## NaMgCl3 in R-3
DFT-r2SCAN results
effective mass of electrons: 0.40 mₑ

## PbFe3P4O14 in P21/c, #14
r²SCAN+U results
effective mass of electrons: 15.00 mₑ

## CuS2O5 in C2/c, #15
r²SCAN+rVV10 results
effective mass of electrons: 12.00 mₑ

## InLiNa2Sb2 in Ibam, #72
r²SCAN+rVV10 results
effective mass of electrons: 0.40 mₑ

## CuTm3O6 in P-1, #2
DFT-r2SCAN results
effective mass of electrons: 2.10 mₑ

## Sn2SeS3 in Cm, #8
r²SCAN+rVV10 results
effective mass of electrons: 0.49 mₑ

## C28H40Cl4N2Nb in P1, #1
r²SCAN+rVV10 results
effective mass of electrons: 27.00 mₑ

## TlK2CsI4 in P2/m, #10
r²SCAN+rVV10 results
effective mass of electrons: 0.62 mₑ

## PaCaTl2Te4 in P2/m, #10
r²SCAN+rVV10 results
effective mass of electrons: 5.40 mₑ

## Pb2KF5 in Cmcm, #63
DFT-r2SCAN results
effective mass of electrons: 1.10 mₑ

## KHBr in C2/m, #12
r²SCAN+rVV10 results
effective mass of electrons: 0.93 mₑ

## Sn2BrCl3 in C2/m
r²SCAN+rVV10 results
effective mass of electrons: 0.53 mₑ

## HgBiTeI in P3m1, #156
r²SCAN+rVV10 results
effective mass of electrons: 0.28 mₑ

## CrNaRb2O4 in P21, #4
r²SCAN+U results
effective mass of electrons: 18.00 mₑ

## TiNiO3 in P1, #1
r²SCAN+U results
effective mass of electrons: 18.00 mₑ

## CrSbO4 in I41md, #109
r²SCAN+U results
effective mass of electrons: 0.39 mₑ

## Be2BaAs2 in I4/mmm, #139
DFT-r2SCAN results
effective mass of electrons: 0.49 mₑ

## Sn2Nb2O7 in Fd-3m
DFT-r2SCAN results
effective mass of electrons: 1.10 mₑ

## C10H8Br2CdN2 in C2/c
r²SCAN+rVV10 results
effective mass of electrons: 3.90 mₑ

## Sr2HfTcO6 in Fm-3m
DFT-r2SCAN results
effective mass of electrons: 0.64 mₑ

## Na3Sr2F7 in I4/mmm
DFT-r2SCAN results
effective mass of electrons: 0.75 mₑ

## Eu2H3Cl in P-3m1, #164
DFT-r2SCAN results
effective mass of electrons: 0.63 mₑ

## LiAc4PtO8 in Cmmm
DFT-r2SCAN results
effective mass of electrons: 5.60 mₑ

## InHgTlCl2 in P21/m, #11
r²SCAN+rVV10 results
effective mass of electrons: 0.59 mₑ